Simulation summary

Hg2SnS4 [I-4] / DFT (r2SCAN) / mean atomic volume 25.8 Å³ per atom
FrUTaO6 [P2/c] / DFT (r2SCAN) / theoretical min. direct gap 2.03 eV
HfS3 [P21/m], temperature: 300 / Boltzmann equation in PET-MAD (on a structure that the potential relaxed and DFT didn't) / orientationally averaged κph at T = 300 K from the BTE with MLIP force constants 10.70 W/mK / maximum directional lattice thermal conductivity κ_lat at T = 300 K (BTE with MLIP force constants) 22.00 W/mK / smallest principal value of the MLIP-based BTE lattice thermal conductivity tensor at 300 K 0.70 W/mK / MLIP-based Boltzmann-transport lattice thermal conductivity anisotropy (highest/lowest direction) at 300 K 30.15 / direction-averaged LTC in the isotopically pure limit at 300 K (MLP-based phonon BTE) 10.80 W/mK / mean relative phonon linewidth at 300 K (BTE, machine-learning potential) 1.3 %
Si8BAs [P1], compare: mixture / PBEsol against the same mixture / energy above the competing phase assemblage at the GGA-PBEsol level 29 meV atom⁻¹
SnGeSe3 [Cmc21] / r²SCAN+rVV10 (remark: without LO-TO splitting) / top zone-centre optical mode 293 1/cm
Sc2HfSe4 [Cmmm] / r²SCAN+rVV10 / mean atomic volume 22.1 Å³ per atom
Sm3AuSnS7 [P63] / DFT (r2SCAN) (remark: 4f moments left out) / net magnetization 0.00 Bohr magnetons per atom
Mg2Pd5Zn3 [P4/mmm] / phonons alone in r²SCAN, at 300 K / electron MFP at 300 K from r²SCAN 29.1 nm
Mg2Pt2Al [I4/mmm] / DFT (r2SCAN) / mean atomic volume 16.0 Å³ per atom
ilmenite cadmium metastannate [R-3] / a calculation of effective masses (r²SCAN on HSE06's structure, without spin-orbit coupling) / hole effective mass in the lightest direction 2.14 m_0 / hole effective mass in the heaviest direction 6.58 m_0 / VB1–VB2 splitting at the VBM 0.22 eV / min[E_CB2(k) − E_CB1(k)] for k near the CBM (r2SCAN) 4.46 eV / minimum splitting between the top two valence bands near the VBM 0.00 eV
CaCu2As2 [C2/m] / DFT (r2SCAN) / volumetric mass density 5.94 g/cm³ / decomposition energy ΔEd (compound minus competing phases) 13 meV atom⁻¹ / energy of cohesion 3.70 eV atom⁻¹ / density of states at the Fermi energy 0.18 per eV per atom
CaMgZnN2 [P-3m1] / DFT (r2SCAN) / mean atomic volume 12.7 Å³ per atom